Calculated properties

| formula | symmetry | case | theory | remark | result |
|---|---|---|---|---|---|
| the gas-phase dissociation InClI → InI + Cl | - | - | PBE0-D3(BJ)//ωB97X-D3(BJ) | not checked against measurements | D_0 2.09 eV |
| molybdenite (molybdenum(IV) sulfide) | P6₃/mmc, #194 | Ni_Mo defect | r²SCAN+rVV10 with HSE06 band edges | a further charge may be stable; a charge may not be stable; a lower state may be missing; this method missed its lab check | minimum stable charge q_min -2 e |
| amorphous Al₂O₃ with 7.2 OH nm⁻² after the reaction O-H* + WF₆ → O-WF₅* + HF | - | H2 adsorbed, 1.11 nm² supercell | ωB97M-V//r²SCAN+rVV10 | not checked against measurements; one patch of a glass that a learned potential made; the precursor's own reaction is doubtful; the slab has a lower form | ΔE_ads for the molecularly adsorbed state (negative = stable) -0.18 eV |
| Si dangling bond (three O back bonds) near the SiO₂/Si(001) interface (model 3) | - | 3.6 Å into the amorphous SiO2 from interface 2, total charge 0, reaction: Si-H + H′2 → Si-H′ + HH′ | r2SCAN | one path at one site in one model; the same calculation in HSE06 missed its lab check | activation energy of the forward reaction 2.34 eV; activation energy of the reverse reaction 2.63 eV; energy change of the reaction (products minus reactants) -0.29 eV |
| single Pd atom on freestanding graphene with a double vacancy | - | at the relaxed adatom position | r²SCAN+rVV10 | this method missed its lab check | out-of-plane distance from the centre plane of the sheet 0.66 Å |
| clean tungsten (110) surface | - | reaction HfCl4 → HfCl3* + Cl* at a full inhibitor layer of isopropanol (bound by iPrOH → C3H7O* + ½ H2; 4.0 per nm²), 1.48 nm² supercell | optB88-vdW//r²SCAN+rVV10 | not checked against measurements; the inhibitors move aside, over an unknown barrier | energy change of reaction from isolated reactants to adsorbed products -0.73 eV |
| amorphous In-Ga-Zn oxide (In:Ga:Zn = 2:1:1) | - | In atom (neighbours O at 2.05, 2.06, 2.25 and 2.47 Å; H at 1.79 Å; nearest metal In at 3.05 Å; 1.79 Å from the defect) at an O vacancy holding two H (charge 0; as two H on metals; the missing O was bonded to 4 In; nearest metals In at 1.9 Å, In at 2.4 Å, In at 2.6 Å, In at 3.5 Å and In at 3.6 Å) | LAK on r²SCAN geometries | such values missed their lab check, which had only other elements; a learned potential made the glass; includes a lasting rearrangement of the glass | ¹¹⁵In quadrupolar coupling constant C_Q -316 MHz; quadrupole asymmetry parameter η 0.87 |
| amorphous InGaZnO₄ (a-InGaZnO₄) | - | 10 O atoms (those within 4 Å of the defect) at interstitial H (charge -1; as H on metal; nearest metals In at 1.8 Å, Zn at 2.0 Å, In at 2.2 Å, In at 2.7 Å and Zn at 2.8 Å) | r2SCAN | not checked against measurements; a learned potential made the glass; usually not the lowest form at this charge; without the cell's charged background, about 0.2 eV higher per unit of positive charge | average initial-state O 1s core-level binding energy shift relative to the same atoms in the defect-free structure -0.24 eV |
| SiMe3Cl adsorbed on bare RuAl(110) | - | coverage 1.00 per nm², intact | vdW-DF2 | the same calculation in r2SCAN+rVV10 missed its lab check; at best metastable, as a reacted form is lower in r2SCAN+rVV10 | energy of adsorption, negative when adsorption is favorable -0.52 eV |
| elementary step SiH₃Cl* → SiH₂Cl* + H* on the Si-terminated (210) surface of HfSi (cell with b < c < a) | - | - | harmonic transition-state theory on rev-vdW-DF2 | this method missed its lab check on barriers; it probably has a faster way to split | log₁₀ of the forward rate constant kf (s⁻¹) at 200 °C 11.1; log₁₀ of the forward rate constant kf (s⁻¹) at 300 °C 11.6; log₁₀ of the forward rate constant kf (s⁻¹) at 400 °C 11.9; log10(k_rev/s⁻¹) at 300 °C, per site at unit coverages 11.0; log10 of the reaction probability per gas-surface collision at 300 °C 0.0 |
| reaction CH₂CHC(CCH)CHC* + O* → CHCHC(CCH)CHC* + OH* on the Ru(101̄5) surface | - | - | r²SCAN+rVV10//rev-vdW-DF2 | not checked against measurements | ΔE of reaction with adsorbates at infinite separation 0.36 eV |
| reaction B2* → 2 B* on Ru/Si-terminated CsCl-type RuSi(110) | - | - | harmonic transition-state theory on r²SCAN+rVV10//rev-vdW-DF2 | the same calculation in rev-vdW-DF2 missed its lab check on barriers | log₁₀ of the forward rate constant kf (s⁻¹) at 200 °C 5.6; log₁₀ of the forward rate constant kf (s⁻¹) at 300 °C 6.9; log₁₀ of the forward rate constant kf (s⁻¹) at 400 °C 7.8; log10(k_rev/s⁻¹) at 300 °C, per site at unit coverages 10.2 |
| bare InAs(110) | - | reaction SiMe3(NMe2) → SiMe3* + NMe2* (dissociative adsorption), 1.57 nm² cell | r²SCAN+rVV10 | not checked against measurements | adsorption energy of the reactant before it reacts (negative values mean binding) -1.12 eV; reaction energy from separated reactants to product -0.31 eV |
| HfO₂ (polar orthorhombic Pca2₁) doped with Mg on 3.12% of the cation sublattice and charge-balanced by vacancies on 1.56% of O sites | - | (001) film, -1% biaxial strain, one Hf₃₁MgO₆₃ SQS | r2SCAN | not checked against measurements | orientationally averaged static dielectric constant, clamped cell 20.5; εzz^S (static, z along the film normal) 21.7; orientationally averaged ε∞ 4.64; clamped static relative permittivity along a (long axis) 18.2; clamped static relative permittivity along b 21.6; static dielectric constant parallel to the polarization axis c at constant strain 21.7 |
| Si(100)(2×1) saturated with one NH₂/H pair per dimer (all NH₂ on one side of the row) | - | reaction NH2* + aniline → NHPh* + NH3, 1.18 nm² supercell | HSE06-D3(BJ)//r²SCAN+rVV10 | not checked against measurements | energy change of reaction from isolated reactants to adsorbed products -0.64 eV; reaction energy from the separated reactants to the separated products -0.28 eV; ΔE_des (gaseous product) 0.36 eV |
| tungsten mononitride | Pm3̄m, #221 | Auᵢ defect | PBEsol on r²SCAN geometries | not checked against measurements | heat of solution of Au from bulk gold 5.19 eV |
| V_O near the interfaces of SiO₂ on polar-terminated GaN | - | 4.8 Å inside the a-SiO₂ layer, measured from interface 2 with the N-face (0001̄) of GaN, site bonded to 2 Si atoms | r2SCAN | one site in one model; a metastable level in HSE06; a nearby site is lower; a lower state of another sort isn't counted; the same calculation in HSE06 missed its lab check | (+2/+1) charge transition level above the VBM of GaN 0.84 eV |
| the reaction CH3CH* → CH3C* + H* on Mo/Si-terminated tetragonal MoSi2(110) | - | - | r²SCAN+rVV10//rev-vdW-DF2 | not checked against measurements | ΔE of reaction with adsorbates at infinite separation -0.45 eV |
| amorphous InZnO_x (In/Zn = 1/5) | - | H atom (neighbours Zn at 1.70 Å (which has 3 O), In at 1.98 Å (4 O); nearest O at 2.54 and 2.55 Å) at an O vacancy holding one H (charge +1; as H on metal; the missing O was bonded to 1 In and 4 Zn; nearest metals Zn at 1.8 Å, Zn at 2.2 Å, In at 2.2 Å, Zn at 2.6 Å and Zn at 2.7 Å) | HSE06 on r²SCAN geometries | such values missed their lab check, which had only other elements; a learned potential made the glass | ²H quadrupole coupling C_Q (eQV_zz/h) 0.062 MHz; quadrupole asymmetry parameter η 0.12 |
| gas-phase dissociation IrCp(NMe3)⁺ (rearranged) → Ir(NMe3) + Cp⁺ | - | - | ωB97M-V//ωB97X-D3(BJ) | not checked against measurements | dissociation energy at 0 K 6.49 eV |
| (B, H) co-doped rutile TiO₂ (1 Ti-site B and 1 interstitial H in 8 f.u.) | - | most stable of the configurations tested, unstressed P1 structure, axes as in ideal rutile with a ≤ b | PBEsol on r²SCAN+rVV10 geometries | not checked against measurements | site-averaged aa component of the B Born effective charge tensor 3.36 e; mean Born effective charge Z*bb of B 1.47 e; avg. B Born effective charge (BEC, cc component) 3.63 e; site-averaged aa component of the Ti Born effective charge tensor 5.67 e; mean Born effective charge Z*bb of Ti 5.72 e; avg. Ti Born effective charge (BEC, cc component) 6.92 e |
| tetragonal (P42/nmc) HfO2 with Al on 12.5% of the cation sites and compensating vacancies on 3.12% of the O sites, with the dopants filling adjacent cation planes in turn, normal to the polar phase's c axis | - | stress-free, Hf28Al4O62 cell | r²SCAN+rVV10 | not checked against measurements; the tetragonal cell is distorted, and is tetragonal only on average | orientationally averaged ε∞ 4.46 |
| wurtzite AlN with Sc on 33.3% of the cation sites | - | (0001) film at +1% biaxial strain, one quasi-random Al32Sc16N48 cell, uniform polarization reversal through the layered hexagonal structure | r²SCAN+rVV10 | - | Ps along c (ΔP/2) 103.2 μC/cm²; mean anion displacement relative to the cations 0.975 Å; effective charge per anion over the polarization reversal path -3.06 e |
| amorphous In-Ga-Zn-O (In:Ga:Zn = 1:4:1) | - | Ga atom (with a share of the trapped electrons; neighbours O at 1.89, 1.97 and 1.99 Å; nearest metal Zn at 2.37 Å; 2.51 Å from the defect) at interstitial H (charge -1; as a hydroxyl; nearest metals Ga at 2.4 Å, Ga at 2.4 Å, Ga at 2.4 Å, Ga at 2.5 Å and Ga at 2.8 Å) | r²SCAN ΔSCF | not checked against measurements; a learned potential made the glass; it may ionize in a larger cell; metals trap two of the electrons, and in HSE06 such forms are almost never as stable as charge +1; without the cell's charged background, about 0.2 eV higher per unit of positive charge | Ga 2p core-level binding energy shift relative to the Ga average in the defect-free film -0.80 eV |